Simulation summary

compound & symmetry & case & method & result & measured \\
\hline
ZnAlSbTe & Cc & - & r2SCAN+rVV10 & shear modulus 27 GPa; modulus of elasticity 70 GPa & - \\
orthorhombic LaGaO3 & - & vacant oxygen site & the study of a defect in HSE06 (with r2SCAN's lattice and size correction) & HSE06 donor ionization energy 1.90 eV; distance of the deepest anion-vacancy transition level from the closest band edge in HSE06 1.92 eV & - \\
CaHfO3 & Im-3, No. 204 & (1 1 0) face & DFT-r2SCAN & specific surface energy 1.36 J m-2 & - \\
Tl2AlF5 & P4/mmm, No. 123 & - & DD-RSH-CAM with spin-orbit coupling & computed DD-RSH-CAM Eg(min. direct) − Eg(fundamental) 0.13 eV & - \\
PbTa7O19 & P2 & - & DFT-r2SCAN & total magnetic moment per atom 0.00 Bohr magnetons per atom & - \\
Mg4As2Te & Fd-3m, No. 227 & (2 1 1) face & r2SCAN+rVV10 & specific surface energy 0.84 J m-2 & - \\
gamma-TeO2 & P212121 & - & DFT-r2SCAN & theoretical density 5.57 g cm⁻³; energy relative to competing phases -64 meV per atom; cohesive energy of the solid 3.71 eV atom⁻¹ & TeO2 (P41212): density = 5.9 g/cm³, cohesive energy = 3.57 eV per atom (heats of formation) \\
Ni13Si3 & Im-3m, No. 229 & (1 1 1) face & DFT-r2SCAN & workfunction 4.96 eV & - \\
Sr3Pd4H12 & P4/mmm, No. 123 & - & DFT-r2SCAN & formation energy per atom -0.45 eV atom⁻¹ & - \\
TaNbAuN & Cmcm, No. 63 & (0 1 1) face & DFT-r2SCAN & workfunction 3.74 eV & - \\
Cs2Ba25Ti2O28 & P4mm & - & r2SCAN+rVV10 & formation energy per atom -2.78 eV atom⁻¹ & - \\
Y2CoMnO6 & P21/c, No. 14 & - & DFT-HSE06 & total magnetic moment per atom 0.60 Bohr magnetons per atom & - \\
Ba2HfO4 & I4/mmm, No. 139 & - & r2SCAN+rVV10 & theoretical density 7.42 g cm⁻³; energy relative to competing phases -9 meV per atom; cohesive energy of the solid 6.71 eV atom⁻¹ & - \\
TiIrO4 & Cmmm, No. 65 & (0 1 0) face & DFT-r2SCAN & workfunction 5.98 eV & - \\
MgBe3Te4 & I-42m, No. 121 & - & DFT-r2SCAN & compression modulus 53 GPa & - \\
TaVN & P4/nmm, No. 129 & - & DFT-r2SCAN & compression modulus 298 GPa & - \\